compound & symmetry & system & theory & remark & result \\
\hline
bare zinc-blende ZnS(110) & - & recoil ejection of Zn from the surface, kick along the outward normal to the Zn atom, which has 3 Zn-S bonds to the surface and lies 0.56 Å below the highest atom, 1.22 nm² cell at 0 K & HSE06 on r2SCAN geometries & not checked against measurements & single-point removal energy of neutral Zn with no geometry optimization 5.36 eV \\
reaction IrCl(CO)3* → IrCl(CO)2* + CO* on Si-terminated IrSi(011) (axes b < a < c) precovered with 19.1 Ir per nm² & - & 1.57 nm² cell & optB88-vdW//rev-vdW-DF2 & the same calculation in rev-vdW-DF2 missed its lab check on clean surfaces' barriers; an adsorbed state may be short-lived; it may split as it lands & forward barrier E$_a$,fwd, referenced to the adsorbed reactant 0.06 eV \\
H$_3$O⁺-mediated Hf–O bond hydrolysis in Hf(OH)$_3$–OHf(OH)$_3$ (HfO$_2$ cluster model) in aqueous solution & - & 2 further explicit waters, etchant at 1 mol/L, hydrolysis & ωB97M-V/SMD//B3LYP-D4 & this method missed its lab check; includes the metal's uptake of water; the metal may hold too few waters; forms with a further bridge, which can be much lower, were left out & ΔG of the reactant complex vs. separated reactants (25 °C) -114.0 kJ/mol; free energy barrier to Hf–O bond breaking measured from the isolated reactants at 25 °C -59.3 kJ/mol; Gibbs free energy of the product complex relative to the separated reactants at 25 °C -69.6 kJ/mol \\
hydroxylated rutile SnO2(110), with 4.7 terminal OH and 4.7 bridging OH per nm² & - & C atom (in C4H12N2Sn; bonded to 3 H and N; one of 4 alike) of the adsorbed product of the step O-H* + O-Sn(NMe2)3* → (O)2Sn(NMe2)2* + HNMe2 (earlier: Sn(NMe2)4 binds at O-H and loses NMe2 as HNMe2), coverage 0.78 per nm² & HSE06 ΔSCF on r2SCAN+rVV10 geometries & not checked against measurements; the product may have lower forms & XPS chemical shift of C 1s relative to carbon bonded to 3 H and N in gaseous tetrakis(dimethylamino)tin 0.31 eV \\
gaseous Mn(CF3)(CO)5 & - & name: pentacarbonyl(trifluoromethyl)manganese & G0W0@ωB97X-D3(BJ)//ωB97X-D3(BJ) & not checked against measurements & BE of occupied level 7 (levels counted from the highest, degeneracies grouped) 15.4 eV; BE of occupied level 8 (levels counted from the highest, degeneracies grouped) 15.6 eV; BE of occupied level 9 (levels counted from the highest, degeneracies grouped) 15.6 eV; BE of occupied level 10 (levels counted from the highest, degeneracies grouped) 16.5 eV; BE of occupied level 11 (levels counted from the highest, degeneracies grouped) 17.0 eV; BE of occupied level 12 (levels counted from the highest, degeneracies grouped) 17.5 eV \\
diffusion of the interstitial C along the Σ9 (221)[1-10] symmetric tilt grain boundary in CsCl-type RuAl & - & - & r2SCAN meta-GGA & not checked against measurements & energy of the defect at the boundary minus that of the same defect in bulk RuAl -0.97 eV \\
In-Ga-O in the amorphous phase (In:Ga at. ratio 1:1) & - & O atom (bonded to 2 In and 1 Ga; 2.61 Å from the defect) at an O vacancy with one H 3.3 Å away (charge -1; as H on metal; the missing O was bonded to 1 In and 2 Ga; the metals nearest to the vacant site are In at 1.5 Å, Ga at 1.7 Å, Ga at 2.7 Å, Ga at 3.5 Å and In at 3.7 Å) & r2SCAN meta-GGA & such values missed their lab check; a learned potential made the glass; metals trap two of the electrons, and in HSE06 such forms are almost never as stable as charge +1 & ¹⁷O QCC (C_Q) 4.34 MHz; electric field gradient asymmetry parameter 0.81 \\
A-type lanthanum sesquioxide & - & point defect Cr$_{La}$, charge 0, spin 3/2, about Cs symmetry, nucleus: La with 7 O at 2.37 to 2.77 Å, 3.89 Å from the atom with the most spin, mean of 2 alike & DD-PBE0 on HSE06 geometries & hardly checked against measurements for such a metal; the isotropic part lacks core polarization & isotropic hyperfine constant a$_{iso}$ of ¹³⁹La -1.31 MHz; b(¹³⁹La) (A∥ = a$_{iso}$ + 2b) 0.19 MHz \\
ordered Hf$_{0.5}$Zr$_{0.5}$O$_2$ & Pc, No. 7 & (V$_{O}$–W$_{Hf}$) defect complex, polar orthorhombic phase, Hf and Zr in alternate (001) planes, charge +1, spin 1/2, on the O site with 2 Hf and 2 Zr at a mean 2.19 Å, about C1 symmetry, nucleus: W with 6 O at 1.94 to 2.16 Å, part of the defect and with the most spin & HSE06 hybrid DFT & - & atomic spin population (Voronoi partitioning) 0.838 electrons; PAW-sphere s spin population of the atom 0.052 electrons; site-projected net spin of p character (PAW sphere) 0.003 electrons; d-orbital spin population in the atom's PAW sphere 0.778 electrons \\
CH$_2$CHCH* on Si-precovered Ni-terminated δ-Ni$_2$Si(100) (cell axes ordered b < a < c, 11.5 Si per nm²) & - & 1.05 nm² cell & rev-vdW-DF2 & the surface itself rearranges & nearest-neighbour C_ads–Si_surf distance 1.86 Å; longest C-H bond length in the adsorbate 1.11 Å; r$_{max}$(C–C), adsorbate-internal bonds 1.49 Å \\
reaction MoCp2Cl2* → Mo(cyclo[CCHCHCHCH])CpCl2* + H* on Mo(110) precovered with 9.1 CO per nm² & - & 1.75 nm² cell & rev-vdW-DF2 & this method missed its lab check on clean surfaces' barriers; it binds differently on the clean surface & change in transition-state energy from the clean surface, with both energies relative to the gas 1.45 eV \\
HfS$_2$:As (space group P-3m1) with As substituting 2.08% of S, [As_S] = 6.2×10²⁰ cm⁻³ & - & bulk layered crystal, periodic array of neutral dopants, at the undoped r2SCAN+rVV10 lattice, no spin-orbit coupling & TASK on r2SCAN+rVV10 geometries & not checked against measurements; the valence band edge is ill-defined & theoretical average energy above E$_v$ of the dopant-induced gap band in the majority-spin channel 0.07 eV; theoretical bottom of the majority-spin impurity band in the band gap, measured from the valence band maximum -0.03 eV; theoretical energy from the top of the valence band to the top of the majority-spin impurity band within the bandgap 0.18 eV; filling fraction of the dopant-induced majority-spin band in the gap 100 %; projection of the spin-up (majority) in-gap impurity band onto the As atom 21 %; degree of localisation of the majority-spin in-gap impurity band on the atoms neighbouring As 10 % \\
amorphous In-Ga-Zn-O (In:Ga:Zn = 4:1:1) & - & In atom (bonded to 4 O and 1 H; to 5 O without the defect; 2.12 Å from the defect) at an O vacancy holding two H (charge +2; as one H on metal and a hydroxyl; the missing O was bonded to 3 In; nearest metals In at 2.1 Å, In at 2.1 Å, In at 2.2 Å, In at 3.0 Å and In at 3.5 Å) & LAK on r2SCAN geometries & such values missed their lab check, which had only other elements; a learned potential made the glass; the structure isn't a minimum in HSE06 & nuclear quadrupole interaction constant C_Q(¹¹⁵In) -235 MHz \\
amorphous In-Ga-Zn-O (In:Ga:Zn = 1:2:1) & - & O atom (of a hydroxyl; neighbours In at 2.17 Å (which has 5 O), In at 2.26 Å (6 O), Zn at 2.26 Å (5 O); H at 0.971 Å; 0.97 Å from the defect) at interstitial H (charge +1; as a hydroxyl; nearest metals In at 2.6 Å, Zn at 2.7 Å, In at 2.8 Å, Zn at 2.9 Å and In at 3.0 Å) & r2SCAN meta-GGA & such values missed their lab check; a learned potential made the glass & ¹⁷O QCC (C_Q) -6.76 MHz; electric field gradient asymmetry parameter 0.78 \\
GaAs(110), with one OH on each top Ga and one H on each top As & - & band of the Si-O stretch of O bonded to Ga and Si (mixed with the Ga-O stretch of O bonded to Ga and Si; one mode per cell) at the reacting site after the step O-H* + SiMe3(NMe2) → O-SiMe3* + HNMe2, 1.4 nm² cell & r2SCAN+rVV10 & the product may have lower forms & average length of the stretching bonds 1.641 Å; axial component of the bond's Cartesian interatomic force constant 24.1 eV/Å²; relative weight of the specified vibration in the band 74 % \\
2H-aluminium nitride & - & (Mg$_{Al}$–Be$_{Al}$) defect complex, charge -1, spin 1/2, about Cs symmetry, nucleus: Al with 4 N at 1.87 to 1.92 Å, 2.79 Å from the atom with the most spin & r2SCAN on HSE06 geometries & the isotropic part lacks core polarization & ²⁷Al isotropic hyperfine coupling constant 1.82 MHz; ²⁷Al dipolar hyperfine coupling b (A$_∥$ = a$_{iso}$ + 2b) 0.38 MHz \\